optB88-vdW gives a neutral Zr vacancy in Li2CaZrAs4 [P4mm] (32-atom cell) an electronic DOS in a window of about ±0.4 eV centered on the Fermi energy of 0.436 states/eV per atom. optB88-vdW gives the neutral Au vacancy in SnInAuZr [#47] (32-atom cell) an electronic DOS in a window of about ±0.4 eV centered on the Fermi energy of 0.430 states/eV per atom. r2SCAN+rVV10 gives a neutral interstitial K atom in tungsten diarsenide [#12] (36-atom cell) an electronic DOS in a window of about ±0.4 eV centered on the Fermi energy of 0.389 states/eV per atom. TM predicts that Ni9PdMn2 [#123] has an electronic DOS in a window of about ±0.4 eV centered on the Fermi energy of 1.046 states/eV per atom, a spin polarization around the Fermi energy of -26.43 % and a maximum site-projected spin moment of 3.317 Bohr magnetons. PBEsol predicts that Nb2Hf2CN2 [#5] (remark: doubtful: it relaxed to a cell whose proportions differ from the given one's by over 8%) has an electronic DOS in a window of about ±0.4 eV centered on the Fermi energy of 0.422 states/eV per atom. r2SCAN+SOC gives the neutral Sc vacancy (site 2 of 3) in Pt4Sc5Mg [#123] (40-atom cell) (remark: doubtful: a label or description may not fit the structure that was computed) an electronic DOS in a window of about ±0.4 eV centered on the Fermi energy of 0.630 states/eV per atom. TM gives Pb substituting for In (site 4 of 4) in AuAgIn [P3m1] (1 in 16) an electronic DOS in a window of about ±0.4 eV centered on the Fermi energy of 0.297 states/eV per atom. r2SCAN+D3(BJ) gives Sc2AsSe [#166] an electronic DOS in a window of about ±0.4 eV centered on the Fermi energy of 0.413 states/eV per atom. BEEF-vdW gives a Ga dopant on an Al site (next to 12 Ti) in Al3Ti8 [#12] (1 in 9) an electronic DOS in a window of about ±0.4 eV centered on the Fermi energy of 1.106 states/eV per atom. r2SCAN gives a Fe dopant on a Ga site in niobium gallium carbide MAX phase (25% Fe) an electronic DOS in a window of about ±0.4 eV centered on the Fermi energy of 0.410 states/eV per atom, a spin polarization around the Fermi energy of -4.58 %, a net magnetic moment of the simulation cell (spin only) of 1.613 Bohr magnetons and a maximum site-projected spin moment of 2.237 Bohr magnetons. PBEsol predicts that Pd6YSb4 [#187] has an electronic DOS in a window of about ±0.4 eV centered on the Fermi energy of 0.440 states/eV per atom. PBEsol predicts that neutral antisite Ca on the Au sublattice in AuPtCa2 [#38] (24-atom cell) has an electronic DOS in a window of about ±0.4 eV centered on the Fermi energy of 0.447 states/eV per atom.